isolated Zn⁰–Sn⁰ atom pair, lowest electronic state found, classical scattering by the repulsive part of the potential, by centre-of-mass energy by scalar-relativistic r²SCAN (remark: not checked against measurements) -> transport cross section at 100 eV 4.43 Å², transport cross section at 300 eV 2.86 Å², transport cross section at 1000 eV 1.56 Å², transport cross section at 3000 eV 0.823 Å²
amorphous TiO₂ surface bearing 4.1 OH groups per nm², reaction O-H* + Ru(EtCp)(NC4H4) → O-Ru(NC4H4)* + EtCpH (Ru(EtCp)(NC4H4) = (ethylcyclopentadienyl)(pyrrolyl)ruthenium), 1.46 nm² cell by rev-vdW-DF2//r²SCAN+rVV10 (remark: r2SCAN+rVV10 missed its lab check on barriers; one patch of a glass that a learned potential made; the saddle may be that of another motion) -> activation energy Ea referenced to the adsorbed state 1.86 eV, transition-state level, with the zero of energy at the separated reactants 0.32 eV
amorphous In-Ga-Zn oxide (In:Ga:Zn = 1:3:6), Zn atom (bonded to 4 O; 2.48 Å from the defect) at an O vacancy (charge +2; the missing O was bonded to 1 Ga and 2 Zn; nearest metals Zn at 1.9 Å, Ga at 2.4 Å, Zn at 2.5 Å, Ga at 2.8 Å and Zn at 3.6 Å) by HSE06 on r²SCAN geometries (remark: such values missed their lab check; a learned potential made the glass) -> ⁶⁷Zn quadrupolar coupling constant C_Q -43.3 MHz
a regular O atom near the interface of amorphous Al2O3 on bixbyite In2O3(001), 1.1 Å into the amorphous Al2O3 from interface 2, total charge +1, reaction: O-H → H on another O, sought towards the channel's middle by r2SCAN (remark: one path at one site in one model; not checked against measurements) -> activation energy of the forward reaction 0.21 eV, activation energy for the reverse reaction, Ea,r 0.37 eV, reaction energy -0.17 eV
the gas-phase reaction CaBr2 → CaBr + Br by PBE0-D3(BJ) -> d_reactant(Ca-Br), leaving ligand 2.600 angstrom, overall Wiberg-Mayer bond order between the leaving ligand and the rest of the complex 0.40, relaxed bond force constant k_relaxed for the bond that dissociates 130 N/m, Bader fragment charge of the leaving ligand before dissociation -0.80 e, electronic dissociation energy to frozen fragments 435 kJ mol⁻¹
unsupported 8-cation-layer (010) slab cleaved from ferroelectric o-ZrO₂ (Pca21), polar axis c, with 2 H2O taken up on each face per 27 Å² cell by r²SCAN+rVV10 (remark: not checked against measurements) -> interlayer spacing between cation layers 1 and 2 (numbered from the surface, averaged over both faces) 2.323 angstrom, interlayer spacing between cation layers 2 and 3 (numbered from the surface, averaged over both faces) 2.706 angstrom, interlayer spacing between cation layers 3 and 4 (numbered from the surface, averaged over both faces) 2.357 angstrom, interlayer spacing between cation layers 4 and 5 (numbered from the surface, averaged over both faces) 2.707 angstrom
gas-phase reaction MoOF4 + B(OH)(OSiH3)2 → MoO(OB(OSiH3)2)F3 + HF, second reactant: a molecular model of boron's hydroxyl; surface modeled: silica by ωB97X-D3(BJ) -> length of the reacting Mo–F bond in the first reactant 1.84 angstrom, Mayer bond order (MBO) of the reactive Mo–F bond in the first reactant 0.90, Mo Hirshfeld charge (first reactant) 1.13 e, bond distance d(H–O) (reactant 2, reacting bond) 0.96 angstrom, second-reactant Mayer bond order for the H–O bond that undergoes reaction 0.91
gas-phase dissociative ionization e⁻ + Rh(MeCp) → Rh + MeCp⁺ + 2 e⁻ by ωB97M-V//ωB97X-D3(BJ) (remark: not checked against measurements; a ground state's spin is unsure; an atom's spin-orbit lowering may be too small) -> reaction threshold energy from thermochemistry at 0 K 11.19 eV
bimolecular surface step from Al(CH₃CH(CH₂)CH₃)2* + TaBr₅* to Al(CH₃CH(CH₂)CH₃)2Br* + TaBr₄* on Al₃Ta(110) terminated by Al atoms by RPBE//rev-vdW-DF2 (remark: this method puts whole depositions too far uphill) -> ΔEr (each adsorbed species calculated separately) -1.33 eV
the reaction TaF5(g) + 13/2 SiH2I2(g) → TaSi2(s) + 5/4 SiF4(g) + 13/4 SiI4(g) + 13/2 H2(g) by RPBE//rev-vdW-DF2 (remark: this method missed its lab check, putting depositions too far uphill) -> electronic contribution to the reaction energy -1.46 eV, ΔrG at 200 °C, pi = 1 bar for every gas -2.58 eV, ΔrG at 300 °C, pi = 1 bar for every gas -2.78 eV, ΔrG at 400 °C, pi = 1 bar for every gas -3.00 eV
a-InZnO (In:Zn = 5:1), O atom (bonded to 3 In; to 4 In without the defect; 2.99 Å from the defect) at interstitial H (charge +1; as a hydroxyl; nearest metals In at 2.5 Å, In at 2.7 Å, In at 2.8 Å, In at 2.8 Å and In at 2.9 Å) by LAK on r²SCAN geometries (remark: such values missed their lab check; a learned potential made the glass; the sign means little, as η is near 1) -> ¹⁷O quadrupolar coupling constant C_Q 2.03 MHz
SiBr₂I* → SiBr₂* + I* on the Si-terminated NbSi₂(101̄2) surface by r²SCAN+rVV10//rev-vdW-DF2 (remark: not checked against measurements) -> ΔEr (each adsorbed species calculated separately) -0.55 eV
an intermediate of the gas-phase reaction Al(CH3CH(CH3)O)(CH3)2 + cyclo[OSiH2OSiH2OSiH2OSiH2] → Al(OSiH2OSiH2OSiH2OSiH2OCH(CH3)2)(CH3)2, singlet, with both the old and the new bonds; second reactant: a molecular model of a siloxane ring of four Si; surface modeled: silica by r²SCAN-D4//ωB97X-D3(BJ) (remark: not checked against measurements) -> enthalpy change from the free reactants at 298 K -95.4 kJ mol⁻¹
uncovered (111) face of copper, surface Cu atom (bonded to 9 Cu, and to Si of the adsorbate; level with the adsorbate-free surface's top heavy atom; one of 2 alike) beside reacted Si2Cl6 (split into Cl5Si2 (on Cu) and Cl (on Cu)), coverage 1.14 per nm² by r²SCAN on r²SCAN+rVV10 geometries (remark: other products may be lower) -> atoms-in-molecules (AIM) charge on Cu in the ground state -0.03 e, Bader atomic charge q(Cu) in the core-hole final state, hole charge counted 0.48 e, initial-state ΔBE(Cu 2p3/2) range across like atoms (max − min) 0.21 eV
indium gallium zinc oxide (ZnInGaO₄) in R3m, rhombohedral, K-for-Zn substitution by DD-RSH-CAM (remark: a lower state may be missing; the carriers may be the host's own; a charge may not be stable; the host's gap may be too wide; this method missed its lab check) -> trap level Et − Ev (+1/0) 0.73 eV, trap depth Ec − Et (+1/0) 3.74 eV
gas-phase dissociative ionization e⁻ + MoCl(OEt) → MoCl⁺ + OEt + 2 e⁻ by PBE0-D3(BJ)//ωB97X-D3(BJ) (remark: not checked against measurements; a structure keeps a stray imaginary mode) -> reaction threshold energy from thermochemistry at 0 K 11.55 eV